Simulation summary

amorphous InGaZnO4 (cooled at 270 K/ps), O atom (bonded to 2 Ga and 1 Zn; 2.55 Å from the defect) at an O vacancy holding one H (charge +1; as H on metal; the missing O was bonded to 2 In, 1 Ga and 1 Zn; nearest metals In at 2.0 Å, Zn at 2.2 Å, In at 2.8 Å, Ga at 3.3 Å and Ga at 3.5 Å) by r²SCAN (remark: such values missed their lab check; a learned potential made the glass; includes a lasting rearrangement of the glass) => ¹⁷O NMR quadrupolar coupling parameter C_Q 4.72 MHz, asymmetry parameter η of the electric field gradient tensor 0.26